First-principles data

With r2SCAN, we obtain for RbInO2 (R-3m) a ρ of 6.21 g/cm^3, an energy relative to competing phases of -52 meV atom⁻¹ and a cohesive energy per atom of 3.93 eV atom⁻¹.
Calculations on Mo14Rb4N21 (P-6) with r2SCAN yield a ρ of 6.57 g/cm^3, an energy relative to competing phases of 61 meV atom⁻¹, a cohesive energy per atom of 5.19 eV atom⁻¹ and a D(EF) of 0.34 per eV per atom.
With r2SCAN, we obtain for Ga3Ni4Y2 (Cmce) a ρ of 7.41 g/cm^3, an energy relative to competing phases of 50 meV atom⁻¹, a cohesive energy per atom of 4.48 eV atom⁻¹ and a D(EF) of 0.55 per eV per atom.
Calculations on InSbTe3 (P321) with r2SCAN+rVV10 yield a ρ of 6.13 g/cm^3, an energy relative to competing phases of 32 meV atom⁻¹ and a cohesive energy per atom of 2.83 eV atom⁻¹.
With r2SCAN, we obtain for Au3DySm2Sb4 (I-42d) a ρ of 10.36 g/cm^3 and an energy relative to competing phases of 2 meV atom⁻¹.
With r2SCAN, we obtain for V2Ti4C5 (C2/m) a ρ of 5.04 g/cm^3, an energy relative to competing phases of 7 meV atom⁻¹, a cohesive energy per atom of 6.88 eV atom⁻¹ and a D(EF) of 0.32 per eV per atom.
With r2SCAN, we obtain for InSc3N4 (Pm-3m) a ρ of 5.41 g/cm^3, an energy relative to competing phases of 89 meV atom⁻¹ and a cohesive energy per atom of 5.77 eV atom⁻¹.
Calculations on Cr12InLu7O48 (C2) with r2SCAN yield a ρ of 5.01 g/cm^3, an energy relative to competing phases of 17 meV atom⁻¹ and a cohesive energy per atom of 5.45 eV atom⁻¹.
Calculations on K5Pt2Au(HSO3)2(SO3)2Cl4 (P1) with r2SCAN yield a ρ of 3.65 g/cm^3, an energy relative to competing phases of 91 meV atom⁻¹ and a cohesive energy per atom of 3.92 eV atom⁻¹.
Calculations on Nb4CH3S8 (R3m) with vdW-DF3-opt2 yield a ρ of 3.68 g/cm^3, an energy relative to competing phases of 39 meV atom⁻¹ and a D(EF) of 0.33 per eV per atom.
With r2SCAN+U+rVV10, we obtain for TiRb2F6 (P-3m1) a ρ of 3.96 g/cm^3 and an energy relative to competing phases of -62 meV atom⁻¹. As measured, TiRb2F6 (P-3m1) has a density of 3.6 g/cm³.
With r2SCAN+rVV10, we obtain for RaSe3S4 (P3) a ρ of 4.25 g/cm^3, an energy relative to competing phases of 81 meV atom⁻¹ and a cohesive energy per atom of 3.31 eV atom⁻¹.
With r2SCAN+D4, we obtain for TaSe (R-3m) a ρ of 10.13 g/cm^3, an energy relative to competing phases of 61 meV atom⁻¹ and a D(EF) of 0.34 per eV per atom.
Calculations on Hf6Sr2N9 (P-31m) with r2SCAN yield a ρ of 9.64 g/cm^3, an energy relative to competing phases of 0 meV atom⁻¹, a cohesive energy per atom of 6.78 eV atom⁻¹ and a D(EF) of 0.16 per eV per atom.
With r2SCAN+rVV10, we obtain for GeAs2Te5 (Pnma) a ρ of 4.80 g/cm^3, an energy relative to competing phases of 81 meV atom⁻¹, a cohesive energy per atom of 2.78 eV atom⁻¹ and a D(EF) of 0.03 per eV per atom.
With r2SCAN, we obtain for Pb2GeO6 (Pbcn) a ρ of 8.74 g/cm^3, an energy relative to competing phases of 11 meV atom⁻¹ and a cohesive energy per atom of 4.20 eV atom⁻¹.